First-principles data

At the SevenNet-l3i5 (machine-learned potential) level, GeIrPd (P-62m) shows a second-order elastic constant C44 of 36.44 GPa.
According to HSE06@PBE, O3PbZr (Amm2) (+3% biaxial strain in the (100) plane, other dimensions held) has a calculated lowest direct bandgap of 4.090 eV.